[DFT (r2SCAN)] MgCN2 [R-3m], +1.5% [11-20]/[1-100] shear strain: mean nearest-neighbour distance = 1.464 Å, shortest C–neighbor distance in the first coordination shell = 1.223 Å, longest C bond length in the first coordination shell = 1.223 Å
[DFT (r2SCAN)] Ba2PtZn [Amm2], on the lattice of Sr2PtZn: mean nearest-neighbour distance = 2.899 Å, avg. NN distance at the Ba site (7 neighbors) = 3.306 Å
[r2SCAN+rVV10] ZrSn2S2Se4 [P-3m1], lattice fixed to that of Sn2TiS2Se4: mean nearest-neighbour distance = 2.641 Å, avg. NN distance at the Zr site (6 neighbors) = 2.570 Å
[DFT (r2SCAN)] VBe2 [P63/mmc], lattice fixed to that of Be2Mo: mean nearest-neighbour distance = 2.317 Å, avg. NN distance at the V site (16 neighbors) = 2.633 Å
[hybrid DFT (HSE06)] AlBiO3 [Cm], lattice fixed to that of BiGaO3: mean nearest-neighbour distance = 1.917 Å, avg. NN distance at the Al site (5 neighbors) = 1.909 Å
[DFT (r2SCAN)] In3AuBa [I4mm], under biaxial strain of +2% in the (110) plane, other dimensions fixed: mean nearest-neighbour distance = 2.993 Å, shortest Ba–neighbor distance in the first coordination shell = 3.659 Å, longest Ba bond length in the first coordination shell = 4.007 Å
[DFT (r2SCAN)] GeSiN2O [Cc], lattice fixed to that of TiSiN2O: mean nearest-neighbour distance = 1.723 Å, avg. NN distance at the Ge site (4 neighbors) = 1.847 Å
[DFT (r2SCAN)] V2MgS6 [C2/m], under biaxial strain of +3% in the (001) plane, other dimensions fixed: mean nearest-neighbour distance = 2.204 Å, shortest S–neighbor distance in the first coordination shell = 2.070 Å, longest S bond length in the first coordination shell = 2.762 Å